DFT results

Calculations on tetragonal ZrTiMoPd (P4mm, #99) with hybrid DFT (HSE06) yield a calculated VBM–CBM gap of 0.00 eV.
With hybrid DFT (HSE06), we obtain for rhombohedral potassium cyanide (R3m, #160) (at 5 gigapascals) a calculated VBM–CBM gap of 6.37 eV.
With hybrid DFT (HSE06), we obtain for trigonal Sn₂NiF₆ (P-3, #147) (AFM, alternating (0001) planes) a calculated VBM–CBM gap of 4.77 eV.
Calculations on monoclinic Li₄CdN₂ (C2/m, #12) (+2.4% (0001) biaxial strain, out-of-plane dimension fixed) with DFT-LDA yield a calculated VBM–CBM gap of 0.66 eV.
Calculations on trigonal In₈N₃As₄Sb (P3m1, #156) with HSEsol yield a calculated VBM–CBM gap of 0.00 eV.
With DFT (PBEsol), we obtain for rhombohedral Fe₂PtMn₃Ni₂ (R3m, #160) (at the lattice parameters of Fe₂CoMn₃Ni₂) a calculated VBM–CBM gap of 0.00 eV.
With hybrid DFT (HSE06), we obtain for rhombohedral Ga₃Al₂P₄Sb (R3m, #160) (under biaxial strain of -2.25% in the (11-20) plane) a calculated VBM–CBM gap of 0.26 eV.
Calculations on trigonal LuInCr₂O₈ (P-3m1, #164) with DSH yield a calculated VBM–CBM gap of 2.96 eV.
Calculations on trigonal AuPd₂SnBi (P3m1, #156) with hybrid DFT (HSE06) yield a calculated VBM–CBM gap of 0.00 eV.
With DFT (r2SCAN), we obtain for orthorhombic Cs₂TlI₃ (Immm, #71) a calculated VBM–CBM gap of 3.79 eV.
With DFT (PBEsol), we obtain for monoclinic Ca₂CoNi₃ (C2/m, #12) ([010] axis strained uniaxially by +2.4%) a calculated VBM–CBM gap of 0.00 eV.
With r2SCAN+rVV10, we obtain for orthorhombic Fe₃MnPtNi₇ (Pmmm, #47) a calculated VBM–CBM gap of 0.00 eV.
With DFT-LDA, we obtain for orthorhombic ZrRuSi (Imm2, #44) a calculated VBM–CBM gap of 0.00 eV. Measurements on ZrRuSi (Fe2P type, P-62m) find a band gap of 0 eV (a metal, no gap).
With r2SCAN+D3(BJ), we obtain for triclinic C₆F₈O₄ (P-1, #2) ([100] axis strained uniaxially by +1.5%) a calculated VBM–CBM gap of 3.35 eV.
With rMS-RPBEl, we obtain for tetragonal La₂Pd₃CuIn₄ (P-4m2, #115) (at the lattice parameters of La₂Pd₃CuAl₄) a calculated VBM–CBM gap of 0.00 eV.
Calculations on SnTeS4 (P-1) (P-1 order with 50% unlike pairs) with HSE06+D3 yield a calculated VBM–CBM gap of 1.87 eV.
With r2SCANh, we obtain for RbLiHfF6 (P312) (on the lattice of RbLiTiF6) a calculated VBM–CBM gap of 9.47 eV.
With AM05, we obtain for rhombohedral Zr₂Ni₃Cu₃ (R32, #155) a calculated VBM–CBM gap of 0.00 eV.
Calculations on orthorhombic LuSe₅ (Cmcm, #63) (under biaxial strain of +1.5% in the (010) plane) with r2SCAN+D3(BJ) yield a calculated VBM–CBM gap of 0.00 eV.
With GLLB-SC, we obtain for wurtzite-stannite copper zinc silicon sulfide ([010] axis strained uniaxially by +3%) a calculated VBM–CBM gap of 3.01 eV. Experiment gives unstrained Cu2ZnSiS4 (orthorhombic, wurtzite-derived, Pmn21) a band gap of 3.25 eV.
Calculations on La2Pd2Au3 (C2/m) (-0.75% biaxial strain in the (010) plane) with PBEsol+DMFT yield a calculated VBM–CBM gap of 0.00 eV.
With AM05, we obtain for monoclinic LaAuAl (C2/m, #12) a calculated VBM–CBM gap of 0.00 eV.
With rVV10, we obtain for monoclinic C₁₂H₁₆CdN₂S₈ (C2/m, #12) (under biaxial strain of -0.8% in the (010) plane) a calculated VBM–CBM gap of 1.26 eV.
Calculations on orthorhombic Ba₂ZnSn (Imm2, #44) with DFT (PBEsol) yield a calculated VBM–CBM gap of 0.00 eV.